Calculated properties

CrMoC2 [R-3m]; LDA; net spin moment: 0.37 Bohr magnetons per atom
Fe6GaSn [P4/mmm], at 15 GPa; r2SCAN; net spin moment: 1.76 Bohr magnetons per atom